* Ge(111):Cl with one Cl on every top-layer Ge atom, plus 4.8 adsorbed Cl per nm², removal of one surface atom as GeCl4(g), in-plane supercell area: 1.25 nm2: RPBE//r2SCAN+rVV10 (remark: not checked against measurements; a rebuilt layer, which a real surface needn't reach; an upper bound) removal energy (at the easiest site found, with any ligands taken from the surface) 0.80 eV
* rearranged form of fluorinated α-Al2O3(1-102), with terminal F and bridging F, after adsorbing 6.6 HF per nm², removal of one surface atom as H2O(g), in-plane supercell area: 1.22 nm2: rev-vdW-DF2//r2SCAN+rVV10 (remark: not checked against measurements; a rebuilt layer, which a real surface needn't reach; an upper bound) removal energy (at the easiest site found, with any ligands taken from the surface) 1.90 eV
* clean Ag(111) surface after uptake of 1.2 F atoms/nm², removal of one surface atom as Ag(g), in-plane supercell area: 0.86 nm2: r2SCAN+rVV10 (remark: not checked against measurements; an upper bound) removal energy (at the easiest site found, with any ligands taken from the surface) 3.80 eV
* ZrN(100) + 28.6 O/nm² (adsorbed on the bare surface), removal of one surface atom as Zr(g), in-plane supercell area: 0.84 nm2: r2SCAN+rVV10 (remark: not checked against measurements; a rebuilt layer, which a real surface needn't reach; an upper bound; its electronic state is in doubt; the slab may be too thin) removal energy (at the easiest site found, with any ligands taken from the surface) 15.00 eV
* 4H-SiC(000-1):H (one H per top C atom) following adsorption of 2.0 O per square nanometre, removal of one surface atom as Si(g), in-plane supercell area: 0.98 nm2: RPBE//r2SCAN+rVV10 (remark: not checked against measurements; a rebuilt layer, which a real surface needn't reach; an upper bound; on the hexagonally stacked one of this polytype's two terraces) removal energy (at the easiest site found, with any ligands taken from the surface) 8.10 eV
* Cu2O(111) slab with 4.8 HBr per nm² adsorbed on its originally bare surface, removal of one surface atom as H2O(g), in-plane supercell area: 1.24 nm2: r2SCAN+rVV10 (remark: not checked against measurements; a rebuilt layer, which a real surface needn't reach; an upper bound) removal energy (at the easiest site found, with any ligands taken from the surface) 0.67 eV
* rearranged form of hydroxylated tetragonal SrTiO3(001), SrO-ended, with OH that bridge two Sr and lattice OH, after replacing 1.7 OH per nm² by F, removal of one surface atom as SrF2(g), 1.21 nm² cell: rev-vdW-DF2//r2SCAN+rVV10 (remark: not checked against measurements; an upper bound) removal energy (at the easiest site found, with any ligands taken from the surface) 4.35 eV
* clean W(100) surface after uptake of 7.5 F atoms/nm², removal of one surface atom as WF6(g), in-plane supercell area: 0.80 nm2: RPBE//r2SCAN+rVV10 (remark: not checked against measurements; an upper bound; r2SCAN+rVV10's magnetism here may be an artefact) removal energy (at the easiest site found, with any ligands taken from the surface) 7.52 eV